amorphous SiO2 with 4.1 OH per nm², reaction O-H* + WF6 → O-WF5* + HF at a full inhibitor layer of bis(dimethylamino)dimethylsilane (bound by SiMe2(NMe2)2 + H* → SiC4H12N* + C2H7N; 2.1 per nm²), 1.45 nm² cell, gas at 10 Pa by transition-state theory on r2SCAN+rVV10 (remark: not checked against measurements; one patch of a glass that a learned potential made; the slab has a lower form; with estimated vibrations) → Arrhenius parameter Ea for the rate constant from the adsorbed state at 400 °C 0.97 eV, log10 of the forward prefactor in s⁻¹ at 400 °C, with the adsorbed state as the initial state 10.5, log10 of the first-order rate constant for reaction of the adsorbed species, in s⁻¹, at 400 °C 3.3, log10 of the rate constant of the reverse reaction in s⁻¹ at 400 °C 7.5, log10 of the reaction probability at 400 °C -10.0